TaMnSi (space group Pnma) / DFT-r2SCAN / C11 375 GPa / C12 180 GPa / C13 102 GPa / C22 306 GPa / C23 137 GPa / C33 373 GPa
Pd3In2Se2 (space group #166) / DFT-r2SCAN / V/N 19.8 Å³/atom
ordered Sr0.5Ca0.5Pd (space group #123) / DFT-r2SCAN / magnitude of the Ca quadrupole coupling constant 0.611 MHz / highest nuclear quadrupole resonance frequency of calcium 0.131 MHz / Vzz at the Pd nucleus 1.79 ×10²¹ V/m² / palladium electric field gradient (EFG) asymmetry parameter 0.75 / magnitude of the Pd quadrupole coupling constant 28.5 MHz / highest nuclear quadrupole resonance frequency of palladium 7.86 MHz
CaLa2CoO6 (space group #14) / r2SCAN+U / on-site magnetic moment m_Co 1.03 μB
K2LaSbTe4 (space group #10) / r2SCAN with spin–orbit coupling / energy separation of the spin-split valence bands 0.00 meV / spin-splitting parameter α of the valence band 0.00 eV Å / conduction-band spin splitting 0.00 meV / CB spin-splitting coefficient α 0.00 eV Å
Pd2MnSn (space group #123) / DFT-r2SCAN / heat of formation -0.48 eV atom⁻¹
Ta2AuAl3 (space group #194) / DFT-r2SCAN / reflectivity for light of wavelength 450 nm 51 % / reflectivity for light of wavelength 550 nm 54 % / reflectivity for light of wavelength 633 nm 51 % / reflectivity for light of wavelength 650 nm 50 %
CeNiSn (space group #62) / DFT-r2SCAN / mean ε2 over 800–2500 nm (interband only, no Drude term) 25
MgMnV2O6 (space group #15) / r2SCAN+U / 300 K effective density of valence-band states NV 9.4e+19 cm⁻³ / VB1–VB2 splitting in the spin channel of the VBM 0.10 eV / separation of the valence-band edges of the two spin channels 2.69 eV
CsK2Mg3H9 (space group R-3m) / DFT-r2SCAN / energy separation between the two highest valence bands 0.39 eV
LaCoP2 (space group #129) / DFT-r2SCAN / mean La Bader volume 20.9 Å3 / mean Co Bader volume 11.3 Å3 / mean P Bader volume 20.2 Å3
Sr2Zn5Ga3 (space group #115) / DFT-r2SCAN / C11 101 GPa / C12 22.4 GPa / C13 48.2 GPa / C33 83.6 GPa / C44 34.6 GPa / C66 26.5 GPa